Relaxed structures from a DFT study of these cases:
- MoCl5 adsorbed on a full inhibitor layer of aniline (bound by aniline + OH* → C6H6N* + H2O; 3.3 per nm²) on hydroxylated hexagonal La2O3(0001), with 10.0 OH per nm²
- the reaction [C6H6N]* + MoCl5 → Cl* + [C6H6N]MoCl4 at a full inhibitor layer of aniline (bound by aniline + OH* → C6H6N* + H2O; 3.3 per nm²) on hydroxylated hexagonal La2O3(0001), with 10.0 OH per nm²
- the reaction MoCl5 → MoCl4* + Cl* at a full inhibitor layer of aniline (bound by aniline + OH* → C6H6N* + H2O; 3.3 per nm²) on hydroxylated hexagonal La2O3(0001), with 10.0 OH per nm²
- the reaction O-H* + MoCl5 → O-MoCl4* + HCl at a full inhibitor layer of aniline (bound by aniline + OH* → C6H6N* + H2O; 3.3 per nm²) on hydroxylated hexagonal La2O3(0001), with 10.0 OH per nm²
- MoCl5 adsorbed on a full inhibitor layer of aniline (bound by aniline + OH* → C6H6N* + H2O; 3.3 per nm²), less one molecule per cell, on hydroxylated hexagonal La2O3(0001), with 10.0 OH per nm²
- the reaction MoCl5 → MoCl4* + Cl* at a full inhibitor layer of aniline (bound by aniline + OH* → C6H6N* + H2O; 3.3 per nm²), less one molecule per cell, on hydroxylated hexagonal La2O3(0001), with 10.0 OH per nm²
- the reaction O-H* + MoCl5 → O-MoCl4* + HCl at a full inhibitor layer of aniline (bound by aniline + OH* → C6H6N* + H2O; 3.3 per nm²), less one molecule per cell, on hydroxylated hexagonal La2O3(0001), with 10.0 OH per nm²
- the reaction [C6H6N]* + MoCl5 → Cl* + [C6H6N]MoCl4 at a full inhibitor layer of aniline (bound by aniline + OH* → C6H6N* + H2O; 3.3 per nm²), less one molecule per cell, on hydroxylated hexagonal La2O3(0001), with 10.0 OH per nm²

They can include metastable forms and reference structures, such as a clean host or a free molecule. Learned potentials proposed many of the starting structures, and made any amorphous part.

A slab (C24H32La36N4O56), relaxed in r2SCAN+rVV10 with the first 45 atoms held:
152
Lattice="11.7859 0 0 -5.893 10.2069 0 0 0 30" pbc="T T F"
O 1.963 1.134 6
O 5.891 1.134 6
O 9.82 1.134 6
O -0.001 4.536 6
O 3.927 4.536 6
O 7.856 4.536 6
O -1.966 7.938 6
O 1.963 7.938 6
O 5.891 7.938 6
La -0.001 2.267 6.603
La 3.928 2.267 6.603
La 7.856 2.267 6.603
La -1.965 5.67 6.603
La 1.963 5.67 6.603
La 5.892 5.67 6.603
La -3.93 9.072 6.603
La -0.001 9.072 6.603
La 3.928 9.072 6.603
O 3.926 0 8.106
O 7.855 0 8.106
O 11.784 0 8.106
O 1.962 3.402 8.106
O 5.891 3.402 8.106
O 9.82 3.402 8.106
O -0.002 6.805 8.106
O 3.926 6.805 8.106
O 7.855 6.805 8.106
La 1.96 1.131 9.585
La 5.888 1.131 9.585
La 9.817 1.131 9.585
La -0.005 4.533 9.585
La 3.924 4.533 9.585
La 7.853 4.533 9.585
La -1.969 7.936 9.585
La 1.96 7.936 9.585
La 5.888 7.936 9.585
O -0.004 2.265 10.241
O 3.924 2.265 10.241
O 7.853 2.265 10.241
O -1.968 5.668 10.241
O 1.96 5.668 10.241
O 5.889 5.668 10.241
O -3.933 9.07 10.241
O -0.004 9.07 10.241
O 3.924 9.07 10.241
O 5.857 1.071 11.978
O 1.904 1.163 11.984
O 3.964 4.551 12.039
O 5.887 7.961 11.986
O 9.89 1.135 12.095
O 7.798 4.569 12.075
O -1.887 7.869 12.132
O 1.937 7.941 12.177
O -0.028 4.553 12.262
La 3.896 2.237 12.639
La 7.832 2.219 12.707
La 5.857 5.757 12.733
La -3.887 9.064 12.672
La 0.004 9.124 12.702
La 3.972 9.065 12.738
La 0.023 2.244 12.795
La -2.072 5.616 12.77
La 2.054 5.634 12.76
O -5.542 10.157 14.025
O 4.011 6.89 14.074
O 5.803 2.853 14.158
O 3.673 0.197 14.309
O 7.784 0.296 14.309
O 2.389 3.246 14.27
O -4.079 7.198 14.314
O 9.132 3.216 14.448
H 5.854 3.674 14.709
H 5.539 10.038 14.716
O -1.762 5.831 15.15
O -0.06 8.615 15.11
O 1.612 5.879 15.166
O 5.862 5.182 15.346
O -0.095 2.245 15.512
O 4.272 9.401 15.499
La 5.793 0.827 15.703
La 2.026 1.326 15.695
La 2.201 8.113 15.653
La 3.614 4.697 15.793
La 5.853 7.635 15.783
La -2.116 7.994 15.879
La 9.52 1.412 15.959
La 8.047 4.673 15.977
La -0.078 4.6 16.164
O 4.099 2.455 16.631
O -4.318 9.312 16.604
O 7.304 2.412 16.767
O 3.842 6.784 17.134
O -1.992 3.574 17.402
O -1.495 9.866 17.368
H -0.023 7.637 17.53
H -4.182 9.434 17.55
H 4.068 2.345 17.591
N 7.593 6.723 17.642
N 1.645 9.66 17.561
H 7.338 2.377 17.733
N -0.365 6.695 17.722
N 1.82 4.019 17.837
H 6.029 4.549 17.845
H 0.65 9.535 17.769
H 0.517 1.707 17.986
H -3.704 7.551 17.971
H 3.815 6.916 18.086
H 4.249 9.861 18.129
H -1.838 10.12 18.231
H 9.612 3.582 18.348
H 2.132 4.9 18.253
C 1.401 1.762 18.623
C 8.087 0.078 18.654
C 2.081 3.003 18.717
C 9.489 0.19 18.821
C 6.532 4.842 18.765
C 7.341 5.994 18.796
C -0.466 6.614 19.104
H -0.497 4.454 19.185
C 1.751 0.676 19.425
H -4.719 9.962 19.363
H -0.392 8.731 19.467
H 6.203 0.602 19.562
C 7.284 0.672 19.657
C 3.065 3.092 19.733
C -0.552 5.368 19.763
C 10.031 0.857 19.918
H 5.709 3.201 19.853
H 3.564 4.044 19.882
C 6.306 4.101 19.921
C -0.468 7.756 19.934
H 11.105 0.919 20.03
C 7.876 6.374 20.045
H -3.246 7.233 20.09
C 2.777 0.766 20.356
C 3.407 2.004 20.516
C 7.838 1.305 20.753
C 9.219 1.422 20.889
H -2.849 10.124 20.973
C 6.817 4.507 21.143
C -0.651 5.281 21.143
C 7.6 5.659 21.193
H 4.173 2.121 21.276
C -0.561 7.662 21.314
H 7.185 1.721 21.51
H -0.709 4.3 21.603
H 9.649 1.929 21.743
C -0.663 6.423 21.939
H -0.541 8.571 21.908
H 6.616 3.942 22.044
H 8.024 5.991 22.133
H -0.729 6.348 23.017

A slab (C24Cl4H31La36MoN4O56, net moment 1 μB), relaxed in r2SCAN+rVV10 with the first 45 atoms held:
156
Lattice="11.7859 0 0 -5.893 10.2069 0 0 0 32.5" pbc="T T F"
O 1.963 1.134 6
O 5.891 1.134 6
O 9.82 1.134 6
O -0.001 4.536 6
O 3.927 4.536 6
O 7.856 4.536 6
O -1.966 7.938 6
O 1.963 7.938 6
O 5.891 7.938 6
La -0.001 2.267 6.603
La 3.928 2.267 6.603
La 7.856 2.267 6.603
La -1.965 5.67 6.603
La 1.963 5.67 6.603
La 5.892 5.67 6.603
La -3.93 9.072 6.603
La -0.001 9.072 6.603
La 3.928 9.072 6.603
O 3.926 0 8.106
O 7.855 0 8.106
O 11.784 0 8.106
O 1.962 3.402 8.106
O 5.891 3.402 8.106
O 9.82 3.402 8.106
O -0.002 6.805 8.106
O 3.926 6.805 8.106
O 7.855 6.805 8.106
La 1.96 1.131 9.585
La 5.888 1.131 9.585
La 9.817 1.131 9.585
La -0.005 4.533 9.585
La 3.924 4.533 9.585
La 7.853 4.533 9.585
La -1.969 7.936 9.585
La 1.96 7.936 9.585
La 5.888 7.936 9.585
O -0.004 2.265 10.241
O 3.924 2.265 10.241
O 7.853 2.265 10.241
O -1.968 5.668 10.241
O 1.96 5.668 10.241
O 5.889 5.668 10.241
O -3.933 9.07 10.241
O -0.004 9.07 10.241
O 3.924 9.07 10.241
O 5.873 1.076 11.964
O 3.99 4.515 12.013
O 1.84 1.14 12.051
O 9.93 1.095 12.098
O 7.828 4.545 12.077
O -1.933 7.922 12.104
O 1.906 7.902 12.144
O 5.896 8.035 12.051
O -0.032 4.583 12.271
La 3.903 2.214 12.677
La 7.867 2.198 12.707
La 5.879 5.745 12.713
La 3.875 9.029 12.731
La -3.866 9.079 12.669
La 0.007 9.134 12.698
La -0.016 2.33 12.782
La 2.097 5.615 12.758
La -2.093 5.653 12.785
O 4.003 6.764 14.008
O 5.884 2.813 14.13
O -3.989 7.172 14.145
O 7.803 0.189 14.231
O 3.695 0.22 14.287
O 2.487 3.273 14.342
O 9.357 3.146 14.376
H 5.921 3.645 14.668
O 1.608 5.902 15.146
O -0.083 8.529 15.056
O 0.098 1.977 15.216
O 5.996 5.159 15.25
O -1.721 5.794 15.198
O 4.364 9.305 15.159
La 2.193 8.083 15.628
La 5.881 0.777 15.723
La 5.847 7.559 15.703
La -2.203 8.016 15.739
La 3.714 4.726 15.791
La 9.777 1.269 15.868
La 2.26 1.46 15.974
La -0.001 4.455 15.995
La 8.142 4.545 15.983
O -4.366 9.34 16.066
O 4.459 2.563 16.64
O 7.555 2.214 16.688
O 3.867 6.851 17.039
H -4.681 9.514 16.974
O -1.815 9.99 17.151
O -1.818 3.408 17.267
N 7.7 6.758 17.449
H 0.37 8.899 17.478
N 1.246 9.427 17.531
H 4.404 2.522 17.61
N 2.084 3.766 17.586
H 7.579 2.197 17.658
H 1.662 4.704 17.71
H 5.862 4.857 17.818
H -3.643 7.585 17.855
H 0.284 6.868 17.996
H 3.989 7.02 17.984
N 0.038 5.879 18.054
H -1.736 10.139 18.1
H -1.822 3.549 18.224
Cl -0.014 0.531 18.384
C 7.64 5.853 18.523
H 9.125 0.664 18.596
C 6.638 4.869 18.578
H 2.596 1.425 18.848
C 2.702 3.587 18.832
C 1.271 9.983 18.801
H -0.145 3.397 19.077
C 8.256 0.546 19.236
H 2.855 5.691 19.256
C 2.942 2.313 19.369
C 0.042 5.532 19.399
O 5.015 7.997 19.36
H -0.631 9.188 19.433
C -3.186 5.863 19.548
H -2.363 6.563 19.493
C 3.06 4.693 19.63
H 5.765 3.247 19.687
C 6.559 3.985 19.652
C 0.216 9.805 19.718
C -0.102 4.191 19.813
Cl -3.451 9.074 19.833
H 0.414 7.513 20.147
Mo 6.064 8.935 20.263
C 0.241 6.48 20.421
C 8.295 1.086 20.51
C 8.487 5.023 20.638
C 3.445 2.159 20.659
C 7.455 4.091 20.704
H 9.144 1.693 20.794
C 3.558 4.535 20.91
C 6.181 0.091 21.012
H 3.558 1.16 21.058
C -0.045 3.838 21.153
C 7.272 0.844 21.42
H -0.115 2.789 21.417
C 3.753 3.262 21.44
H -2.57 5.095 21.436
H 3.791 5.414 21.501
H 7.351 3.451 21.566
H -0.515 10.078 21.706
Cl 11.134 0.215 21.759
C 0.275 6.124 21.76
Cl 6.454 7.45 21.962
C 0.128 4.795 22.146
H 7.328 1.233 22.429
H 4.129 3.135 22.447
H 0.441 6.895 22.505
H 0.175 4.509 23.19

A slab (C24H32La36N4O56), relaxed in r2SCAN+rVV10 with the first 45 atoms held:
152
Lattice="11.7859 0 0 -5.893 10.2069 0 0 0 30" pbc="T T F"
O 1.963 1.134 6
O 5.891 1.134 6
O 9.82 1.134 6
O -0.001 4.536 6
O 3.927 4.536 6
O 7.856 4.536 6
O -1.966 7.938 6
O 1.963 7.938 6
O 5.891 7.938 6
La -0.001 2.267 6.603
La 3.928 2.267 6.603
La 7.856 2.267 6.603
La -1.965 5.67 6.603
La 1.963 5.67 6.603
La 5.892 5.67 6.603
La -3.93 9.072 6.603
La -0.001 9.072 6.603
La 3.928 9.072 6.603
O 3.926 0 8.106
O 7.855 0 8.106
O 11.784 0 8.106
O 1.962 3.402 8.106
O 5.891 3.402 8.106
O 9.82 3.402 8.106
O -0.002 6.805 8.106
O 3.926 6.805 8.106
O 7.855 6.805 8.106
La 1.96 1.131 9.585
La 5.888 1.131 9.585
La 9.817 1.131 9.585
La -0.005 4.533 9.585
La 3.924 4.533 9.585
La 7.853 4.533 9.585
La -1.969 7.936 9.585
La 1.96 7.936 9.585
La 5.888 7.936 9.585
O -0.004 2.265 10.241
O 3.924 2.265 10.241
O 7.853 2.265 10.241
O -1.968 5.668 10.241
O 1.96 5.668 10.241
O 5.889 5.668 10.241
O -3.933 9.07 10.241
O -0.004 9.07 10.241
O 3.924 9.07 10.241
O 5.9 7.923 11.949
O 5.894 1.036 12.012
O 1.911 1.178 12.027
O 9.869 1.185 12.023
O 3.982 4.575 12.079
O 7.792 4.56 12.081
O -1.928 7.894 12.142
O 1.895 7.895 12.15
O -0.009 4.566 12.303
La 3.924 2.227 12.678
La 7.859 2.221 12.673
La 5.887 5.773 12.713
La -3.992 9.11 12.746
La -0.02 9.075 12.693
La 3.991 9.112 12.697
La 0.011 2.21 12.811
La -2.069 5.632 12.768
La 2.046 5.639 12.76
O 5.833 9.977 14.068
O 5.903 2.749 14.205
O 4.018 7.162 14.241
O 9.262 3.234 14.324
O 2.552 3.273 14.335
O -4.049 7.246 14.326
O 8.158 0.108 14.398
O 3.655 0.23 14.375
H 5.887 3.63 14.662
O -0.036 8.657 15.134
O 5.897 5.165 15.193
O -1.792 5.83 15.163
O 1.649 5.929 15.187
O 0.088 2.351 15.367
La 9.807 1.376 15.73
La 5.867 7.747 15.713
La 2.198 8.129 15.744
La 5.861 0.808 15.811
La 2.148 1.356 15.817
La 3.69 4.72 15.815
La 8.068 4.607 15.909
La -2.108 8.007 15.94
La -0.041 4.618 16.105
O -4.255 9.276 16.64
O 7.565 2.269 16.651
O 4.262 2.534 16.705
O 4.273 9.399 16.73
O 3.817 6.689 17.219
O -1.874 3.474 17.283
O -1.697 10.046 17.333
H 0.269 7.385 17.543
H 7.719 2.218 17.607
H 6.071 4.174 17.561
N 7.346 6.569 17.614
H 4.053 9.157 17.637
H -4.144 9.47 17.579
H 4.152 2.374 17.653
N -0.544 6.793 17.706
N 1.309 9.61 17.709
N 1.765 3.861 17.787
H 0.391 9.181 17.839
H 0.108 1.795 17.912
H -4.038 7.421 17.998
H -1.891 3.515 18.246
H 2.244 4.659 18.215
H 4.014 6.702 18.161
H -1.733 10.171 18.287
H 9.426 0.809 18.372
C 6.364 4.538 18.542
C 0.957 1.715 18.586
C 1.849 2.814 18.669
C 6.948 5.813 18.703
C 1.615 10.172 18.933
C -0.373 6.283 18.984
H -2.349 5.452 19.091
C 8.691 0.705 19.161
H 1.614 7.064 19.297
H -5.544 10.014 19.345
C 1.084 0.604 19.418
H 5.754 2.7 19.465
C 6.131 3.705 19.633
C -1.394 5.533 19.597
C 2.848 2.729 19.671
C 0.822 6.449 19.72
H 3.518 3.573 19.804
H -0.149 9.438 19.935
C 7.147 6.247 20.034
C 0.75 10.039 20.047
H 7.585 7.228 20.198
C 2.11 0.524 20.352
C 8.984 1.27 20.397
C 2.98 1.612 20.475
H 9.912 1.821 20.516
C -1.214 4.941 20.839
C 6.366 4.142 20.928
C 0.995 5.854 20.96
H -3.686 9.868 20.998
C 6.851 5.437 21.114
H 3.77 1.589 21.218
C 6.941 0.396 21.276
H -2.035 4.38 21.275
C 8.113 1.127 21.468
C -0.013 5.079 21.529
H 1.929 6.002 21.492
H 6.184 3.489 21.771
H 6.254 0.25 22.103
H 7.03 5.808 22.117
H 8.343 1.565 22.43
H 0.128 4.612 22.495

A slab (C24Cl5H32La36MoN4O56, net moment 1 μB), relaxed in r2SCAN+rVV10 with the first 45 atoms held:
158
Lattice="11.7859 0 0 -5.893 10.2069 0 0 0 32.5" pbc="T T F"
O 1.963 1.134 6
O 5.891 1.134 6
O 9.82 1.134 6
O -0.001 4.536 6
O 3.927 4.536 6
O 7.856 4.536 6
O -1.966 7.938 6
O 1.963 7.938 6
O 5.891 7.938 6
La -0.001 2.267 6.603
La 3.928 2.267 6.603
La 7.856 2.267 6.603
La -1.965 5.67 6.603
La 1.963 5.67 6.603
La 5.892 5.67 6.603
La -3.93 9.072 6.603
La -0.001 9.072 6.603
La 3.928 9.072 6.603
O 3.926 0 8.106
O 7.855 0 8.106
O 11.784 0 8.106
O 1.962 3.402 8.106
O 5.891 3.402 8.106
O 9.82 3.402 8.106
O -0.002 6.805 8.106
O 3.926 6.805 8.106
O 7.855 6.805 8.106
La 1.96 1.131 9.585
La 5.888 1.131 9.585
La 9.817 1.131 9.585
La -0.005 4.533 9.585
La 3.924 4.533 9.585
La 7.853 4.533 9.585
La -1.969 7.936 9.585
La 1.96 7.936 9.585
La 5.888 7.936 9.585
O -0.004 2.265 10.241
O 3.924 2.265 10.241
O 7.853 2.265 10.241
O -1.968 5.668 10.241
O 1.96 5.668 10.241
O 5.889 5.668 10.241
O -3.933 9.07 10.241
O -0.004 9.07 10.241
O 3.924 9.07 10.241
O 5.888 7.919 11.948
O 5.9 1.049 12.014
O 1.908 1.169 12.012
O 9.866 1.184 12.024
O 3.982 4.573 12.103
O 7.805 4.567 12.084
O 1.897 7.9 12.12
O -1.921 7.891 12.157
O -0.007 4.557 12.3
La 3.912 2.218 12.664
La 7.874 2.234 12.681
La 2.035 5.655 12.736
La 5.897 5.776 12.71
La -4.009 9.109 12.735
La -0.008 9.084 12.682
La 3.978 9.109 12.727
La 0.012 2.195 12.828
La -2.05 5.625 12.776
O 5.826 9.97 14.052
O 5.875 2.784 14.178
O 2.483 3.231 14.302
O 9.328 3.268 14.315
O 4.005 7.166 14.266
O -4.022 7.263 14.338
O 3.635 0.178 14.369
O 8.155 0.156 14.426
H 5.935 3.652 14.654
O 1.653 5.908 15.141
O -0.003 8.71 15.099
O 5.95 5.198 15.175
O -1.708 5.89 15.2
O 0.085 2.283 15.418
La 3.72 4.706 15.69
La 5.901 0.844 15.79
La 2.172 1.349 15.844
La 9.783 1.367 15.766
La 5.853 7.738 15.755
La -2.121 8.095 15.819
La 8.121 4.673 15.915
La 2.123 8.056 15.87
La 0.003 4.54 16.058
O 7.59 2.334 16.603
O -4.297 9.303 16.633
O 4.303 2.561 16.656
O 4.205 9.365 16.758
O 3.874 6.586 17.161
O -1.852 3.54 17.306
O -1.713 10.059 17.281
H 4.185 2.43 17.609
H 7.646 2.372 17.567
H 5.898 4.519 17.568
N 7.509 6.633 17.633
H -4.154 9.423 17.58
H 4.043 9.269 17.704
N 1.847 3.893 17.752
N 1.271 9.824 17.773
Cl -0.094 6.895 17.891
H 0.429 9.258 17.902
H -3.747 7.4 18.043
H 0.29 1.765 18.069
H 2.376 4.707 18.078
H 4.044 6.656 18.109
H -1.751 10.185 18.235
H -1.871 3.646 18.266
H 9.328 1.112 18.455
C 6.521 4.575 18.455
C 7.372 5.684 18.635
C 1.201 1.74 18.666
C 2.043 2.88 18.655
C 1.687 10.156 19.033
H 5.799 2.705 19.224
C 8.76 0.695 19.28
C 6.437 3.562 19.41
H 2.669 7.827 19.413
C 1.453 0.66 19.509
H -5.134 10.032 19.516
C 3.116 2.871 19.581
H 3.748 3.752 19.648
H 4.948 8.789 19.589
C 8.102 5.732 19.843
H 1.312 5.923 19.87
H -2.994 6.555 20.009
H 0.062 9.138 20.034
C 3.402 7.398 20.086
C 4.676 7.935 20.199
C 0.969 9.719 20.183
Cl -0.677 4.149 20.344
C 2.548 0.651 20.364
C 3.364 1.784 20.403
C 9.226 0.918 20.566
C 7.144 3.645 20.596
H 10.138 1.488 20.709
C 7.968 4.75 20.805
N 1.721 5.83 20.804
C 3.019 6.335 20.91
H -3.157 10.019 21.022
H 4.201 1.823 21.092
C 5.58 7.417 21.118
H 6.571 7.843 21.212
H 7.073 2.858 21.336
C 1.441 9.945 21.461
C 8.529 0.431 21.668
H 8.539 4.835 21.721
C 3.937 5.797 21.817
C 5.205 6.343 21.918
Mo 0.472 5.233 22.103
Cl -1.252 6.755 22.265
H 0.885 9.555 22.307
H 3.645 4.953 22.43
H 5.912 5.921 22.621
H 8.906 0.593 22.67
Cl 1.032 3.183 22.931
Cl 1.523 6.316 23.86

A slab (C18ClH26La36N3O56), relaxed in r2SCAN+rVV10 with the first 45 atoms held:
140
Lattice="11.7859 0 0 -5.893 10.2069 0 0 0 32.5" pbc="T T F"
O 1.963 1.134 6
O 5.891 1.134 6
O 9.82 1.134 6
O -0.001 4.536 6
O 3.927 4.536 6
O 7.856 4.536 6
O -1.966 7.938 6
O 1.963 7.938 6
O 5.891 7.938 6
La -0.001 2.267 6.603
La 3.928 2.267 6.603
La 7.856 2.267 6.603
La -1.965 5.67 6.603
La 1.963 5.67 6.603
La 5.892 5.67 6.603
La -3.93 9.072 6.603
La -0.001 9.072 6.603
La 3.928 9.072 6.603
O 3.926 0 8.106
O 7.855 0 8.106
O 11.784 0 8.106
O 1.962 3.402 8.106
O 5.891 3.402 8.106
O 9.82 3.402 8.106
O -0.002 6.805 8.106
O 3.926 6.805 8.106
O 7.855 6.805 8.106
La 1.96 1.131 9.585
La 5.888 1.131 9.585
La 9.817 1.131 9.585
La -0.005 4.533 9.585
La 3.924 4.533 9.585
La 7.853 4.533 9.585
La -1.969 7.936 9.585
La 1.96 7.936 9.585
La 5.888 7.936 9.585
O -0.004 2.265 10.241
O 3.924 2.265 10.241
O 7.853 2.265 10.241
O -1.968 5.668 10.241
O 1.96 5.668 10.241
O 5.889 5.668 10.241
O -3.933 9.07 10.241
O -0.004 9.07 10.241
O 3.924 9.07 10.241
O 5.882 7.908 11.948
O 5.898 1.06 12.015
O 1.914 1.174 12.01
O 9.859 1.181 12.019
O 3.977 4.575 12.1
O 7.798 4.56 12.093
O 1.903 7.906 12.127
O -1.915 7.894 12.156
O 0.004 4.551 12.31
La 3.909 2.227 12.669
La 7.877 2.229 12.696
La -2.044 5.624 12.743
La 2.036 5.657 12.738
La 5.894 5.769 12.716
La -4.013 9.11 12.723
La -0.005 9.093 12.675
La 3.988 9.116 12.734
La 0.003 2.17 12.841
O 5.874 10 13.985
O 5.864 2.797 14.176
O 2.474 3.245 14.331
O 9.349 3.266 14.33
O -4.045 7.214 14.32
O 4.009 7.183 14.29
O 3.634 0.175 14.361
O 8.166 0.187 14.454
H 5.913 3.639 14.69
O -1.69 5.907 15.131
O 0.013 8.719 15.074
O 5.921 5.209 15.232
O 1.66 5.924 15.152
O 0.065 2.253 15.471
La 3.696 4.724 15.746
La 5.901 0.843 15.818
La 2.171 1.341 15.837
La 5.862 7.714 15.765
La -2.111 8.106 15.758
La 9.744 1.402 15.859
La 8.125 4.725 15.855
La 2.128 8.076 15.864
La -0.008 4.537 15.993
O 7.543 2.429 16.566
O -4.315 9.309 16.604
O 4.283 2.568 16.69
O 4.228 9.345 16.668
O 3.856 6.598 17.241
O -1.854 3.619 17.32
O -1.755 10.044 17.25
H 7.466 2.501 17.525
H -4.097 9.393 17.54
H 4.178 2.422 17.641
N 7.617 6.674 17.649
H 4.171 9.319 17.633
N 1.805 3.988 17.766
H 5.908 4.669 17.828
Cl -0.251 6.892 17.832
N 1.247 9.902 17.777
H 0.562 9.162 17.948
H -3.581 7.429 17.999
H 0.393 1.771 18.077
H 2.249 4.849 18.094
H 3.884 6.863 18.167
H -1.632 10.114 18.203
H -1.97 3.802 18.26
H 8.848 1.631 18.545
C 6.69 4.643 18.582
C 7.617 5.705 18.634
C 1.3 1.804 18.68
C 2.068 2.996 18.669
C 2.184 9.824 18.782
C 8.975 0.679 19.048
H 6.016 2.784 19.415
H 1.667 7.831 19.433
C 1.617 0.736 19.515
C 6.739 3.591 19.496
H -4.918 10.066 19.513
C 3.143 3.049 19.596
H 3.738 3.958 19.647
C 2.356 8.658 19.574
C -3.218 5.67 19.684
H -2.479 6.462 19.742
C 9.977 0.573 20.004
H 10.625 1.426 20.179
C 2.703 0.798 20.379
C 3.448 1.979 20.42
C 7.69 3.567 20.504
C 3.37 8.559 20.517
C 8.596 4.629 20.593
C 4.256 9.612 20.739
H -2.949 10.174 21.029
H 4.281 2.066 21.11
H 3.462 7.646 21.096
H 7.735 2.742 21.201
H -2.442 4.634 21.378
H 5.04 9.533 21.481

A slab (C18Cl5H27La36MoN3O57, net moment 1 μB), relaxed in r2SCAN+rVV10 with the first 45 atoms held:
147
Lattice="11.7859 0 0 -5.893 10.2069 0 0 0 30" pbc="T T F"
O 1.963 1.134 6
O 5.891 1.134 6
O 9.82 1.134 6
O -0.001 4.536 6
O 3.927 4.536 6
O 7.856 4.536 6
O -1.966 7.938 6
O 1.963 7.938 6
O 5.891 7.938 6
La -0.001 2.267 6.603
La 3.928 2.267 6.603
La 7.856 2.267 6.603
La -1.965 5.67 6.603
La 1.963 5.67 6.603
La 5.892 5.67 6.603
La -3.93 9.072 6.603
La -0.001 9.072 6.603
La 3.928 9.072 6.603
O 3.926 0 8.106
O 7.855 0 8.106
O 11.784 0 8.106
O 1.962 3.402 8.106
O 5.891 3.402 8.106
O 9.82 3.402 8.106
O -0.002 6.805 8.106
O 3.926 6.805 8.106
O 7.855 6.805 8.106
La 1.96 1.131 9.585
La 5.888 1.131 9.585
La 9.817 1.131 9.585
La -0.005 4.533 9.585
La 3.924 4.533 9.585
La 7.853 4.533 9.585
La -1.969 7.936 9.585
La 1.96 7.936 9.585
La 5.888 7.936 9.585
O -0.004 2.265 10.241
O 3.924 2.265 10.241
O 7.853 2.265 10.241
O -1.968 5.668 10.241
O 1.96 5.668 10.241
O 5.889 5.668 10.241
O -3.933 9.07 10.241
O -0.004 9.07 10.241
O 3.924 9.07 10.241
O 5.9 7.916 11.937
O 1.876 1.143 12.033
O 5.877 1.061 12.033
O 9.882 1.165 12.044
O 3.955 4.554 12.086
O 7.805 4.569 12.088
O -1.904 7.906 12.126
O 1.915 7.938 12.099
O 0.018 4.549 12.285
La 3.872 2.22 12.665
La 7.873 2.233 12.701
La -2.031 5.634 12.72
La 5.867 5.752 12.706
La -3.978 9.069 12.722
La 0.002 9.097 12.69
La 3.979 9.085 12.726
La -0.003 2.228 12.838
La 2.062 5.699 12.754
O 4.084 7.052 14.087
O 5.801 2.889 14.162
O 5.906 9.788 14.151
O 2.399 3.187 14.327
O 9.346 3.282 14.316
O 3.645 0.179 14.37
O -3.981 7.193 14.367
O 8.061 0.399 14.459
H 5.939 3.712 14.699
O -1.588 5.908 15.053
O 0.055 8.786 15.104
O 1.724 5.913 15.157
O 5.967 5.24 15.295
O 0.009 2.195 15.442
La 5.796 7.806 15.611
La 5.86 0.907 15.732
La 3.726 4.652 15.706
La 2.069 1.219 15.803
La 8.184 4.775 15.782
La 9.651 1.432 15.903
La -2.025 8.053 15.871
La 0.037 4.549 16
La 1.926 7.958 16.234
O 7.433 2.561 16.599
O 4.144 2.47 16.659
O 4.119 9.339 16.704
O -4.259 9.126 16.75
O 3.965 6.588 17.095
O -0.096 6.894 17.246
O -1.845 3.625 17.264
O -1.597 9.986 17.341
H 4.089 2.363 17.618
H 7.406 2.595 17.565
H 4.123 9.058 17.626
H -4.097 9.156 17.7
N 1.844 4.047 17.78
N -3.063 6.365 17.828
N 1.333 9.957 17.932
H 0.335 1.877 17.974
H 6.137 5.873 17.99
H -2.07 6.419 18.08
H 3.879 6.67 18.052
H 0.337 9.755 18.082
H -2.042 3.628 18.207
H 2.264 4.892 18.177
H 0.105 6.856 18.19
H -1.896 10.143 18.243
C 1.211 1.862 18.622
C 2.022 3.027 18.672
H 9.726 0.323 18.778
C 7.59 0.699 18.838
C 6.571 6.301 18.892
C 7.964 6.585 18.923
C 8.949 0.982 19.145
H 5.574 1.324 19.301
H -5.126 10.125 19.422
C 1.435 0.776 19.466
C 6.625 1.533 19.475
Cl 2.204 7.161 19.504
C 3.034 3.036 19.668
H 3.639 3.933 19.781
C 9.303 2.04 19.971
H 4.718 6.291 19.978
C 5.779 6.518 20.002
C -3.289 7.105 20.136
H 10.352 2.206 20.196
Cl -0.324 5.101 20.157
H -2.234 7.345 20.176
C 6.991 2.607 20.262
C 2.47 0.792 20.394
C 3.245 1.95 20.501
C 8.339 2.887 20.513
H 6.222 3.239 20.695
H -3.252 10.156 21.05
H 8.627 3.722 21.139
Cl -0.099 8.845 21.112
C 6.328 7.029 21.183
C -4.092 7.317 21.237
H 4.024 2.001 21.255
Mo 0.655 6.724 21.421
H 5.694 7.189 22.045
H -3.649 7.699 22.149
Cl 2.511 6.262 22.622
Cl -0.808 6.343 23.172
